First-principles data

amorphous indium-gallium oxide (1:5 In:Ga), Ga atom (with a share of the trapped electrons; neighbours O at 1.88, 1.89 and 1.96 Å; nearest metal Ga at 2.41 Å; 2.7 Å from the defect) at interstitial H (charge -1; as a hydroxyl; nearest metals Ga at 2.3 Å, Ga at 2.5 Å, Ga at 2.6 Å, Ga at 2.7 Å and Ga at 2.7 Å); LAK ΔSCF on r2SCAN geometries (remark: not checked against measurements; a learned potential made the glass; metals trap two of the electrons, and in HSE06 such forms are almost never as stable as charge +1; includes a lasting rearrangement of the glass; without the cell's charged background, about 0.2 eV higher per unit of positive charge); Ga 2p core-level binding energy shift relative to the Ga average in the defect-free film -0.80 eV
amorphous gallium-zinc oxide (2:1 Ga:Zn), Zn atom (bonded to 4 O; 3.81 Å from the defect) (the lower in coupling of 2 such) at an O vacancy (charge 0; the missing O was bonded to 2 Ga and 1 Zn; nearest metals Ga at 1.4 Å, Ga at 1.7 Å, Zn at 2.1 Å, Ga at 3.5 Å and Ga at 3.8 Å); r²SCAN (remark: such values missed their lab check; a learned potential made the glass; the sign means little, as η is near 1); ⁶⁷Zn quadrupolar coupling constant C_Q -21.6 MHz; quadrupole asymmetry parameter η 0.94
GaAl3P4 (P-43m), Pb on Al's site, an ordered alloy; HSE06 (remark: spin-orbit coupling matters here, and is left out; a lower state may be missing; a charge may not be stable; this method missed its lab check); acceptor level (0/-1) above E$_v$ 2.26 eV; acceptor level (0/-1) below E$_c$ 0.04 eV
beta-Ga$_2$O$_3$, S$_{\mathrm{O}}$ defect, charge +3, spin 1/2, on the O site with 3 Ga at a mean 1.91 Å, about C1 symmetry, nucleus: O with 1 S at 1.58 Å and 1 Ga at 2.02 Å, 1.58 Å from the atom with the most spin; HSE06 (remark: this charge is never the stable one); smallest-magnitude principal value of the ¹⁷O hyperfine tensor 11.3 MHz; oxygen-17 hyperfine interaction tensor eigenvalue with the middle absolute value 12.4 MHz; ¹⁷O A-tensor eigenvalue of largest magnitude -81.2 MHz; core correction A$_{1c}$ to the ¹⁷O Fermi-contact hyperfine coupling 25.9 MHz